Si2CN4 [Aea2], Co on C's site by HSE06 hybrid DFT -> nearest-neighbour Co–N distance, charge state -2 1.70 Å, off-center displacement of Co (charge state -2) 0.61 Å, nearest-neighbour Co–N distance, charge state -3 1.73 Å, off-center displacement of Co (charge state -3) 1.19 Å